O diffusion in bulk Mo by PBEsol (remark: the same calculation in r2SCAN missed its lab check; the path in the bulk is nearly flat, and its top is unsure) -> migration barrier of interstitial O 0.07 eV
cubic tantalum carbide (TaC) (space group Fm-3m), unsupported nanowire of diameter 0.43 nm with its axis along [111], made, longitudinal transport at 300 K, one 10-atom Ta5C5 unit per period by PBEsol on rescaled r2SCAN geometries (remark: not checked against measurements; partly reconstructed from the ideal cut; very sensitive to the Fermi level; run without spin, though it may be magnetic) -> ballistic conductance G_b 1.06 G₀, area-normalized ballistic conductance 0.576 ×10¹⁵ S/m², ballistic conductance per unit area relative to bulk 0.503, σ/σ_bulk (same constant τ) 0.357